Calculated properties

At the MS1 level, GaTi2N [P6_3/mmc] shows a density of states within about 0.2 eV of the Fermi energy of 0.389 states/eV per atom.
According to DFT (PBEsol), ordered Hg0.4Cd0.6Se0.8Te0.2 [Imm2] (+1% biaxial strain parallel to (100)) has an E(ε) − E(0) of 1.212 meV/atom and an average in-plane stress (σ_xx + σ_yy)/2 (tensile > 0) of 0.721 GPa.
At the DFT (PBEsol) level, VNbHf2N4 [P-1] (ordering with P-1 symmetry, 80% of pairs unlike) shows a volume of 10.6 Å³ per atom.
According to hybrid DFT (HSE06), SnCdCu4S6 [P2/m] has a volume of 18.2 Å³ per atom.
According to rMS-RPBEl, Al3Pd2 [P6_3/mmc] has a volume of 17.1 Å³ per atom.
At the HSE06+D3 level, C26H8Br2F14N2O4 [P-1] (at a pressure of 2 GPa) shows a calculated minimum direct band gap of 2.480 eV.
At the PBEsol+SOC level, Cu3NbS4 (copper niobium sulfide) [I-42m] shows a calculated minimum direct band gap of 0.439 eV.
At the TASK level, CH3F [P2_1/c] (at a pressure of 2 GPa) (remark: doubtful: the cells may differ in a second way, such as a distortion that only some of them made, so their differences needn't come from the stated change) shows a hole effective mass m_h* harmonically averaged over directions of 2.183 mₑ.
At the DFT (r2SCAN) level, LuNi3Si2 [P6/mmm] (+0.5% biaxial strain in the (0001) plane) shows a (0001) out-of-plane strain of -0.292 %.
According to hybrid DFT (HSE06), Ti2SnPb3O9 [Pm] has a calculated minimum direct band gap of 3.482 eV.
According to PET-OMat-S (machine-learned potential), ZrAl3-type InPd3 [I4/mmm] has a volume of 16.4 Å³ per atom.
According to HISS, NdAlSi2 [P-3m1] has a volume of 20.4 Å³ per atom.
According to HSE06+D3(BJ), Hf2TaSe4Te2 [C2/m] (+1.5% shear strain between [010] and [001]) has a calculated energy band gap of 0.00 eV.
At the WC level, CaZrPb2O6 [F-43m] (remark: doubtful: it includes the strain energy of another functional's geometry) shows a formation energy of -2.06 eV per atom.
According to DFT (PBEsol), SrCu2Se2 [C2/c] has a Debye temperature Θ_D from the average sound velocity of 200.7 K.
According to hybrid DFT (HSE06), CsICl6 [R-3] (-4.5% biaxial strain parallel to (0001)) has a volume of 31.6 Å³ per atom.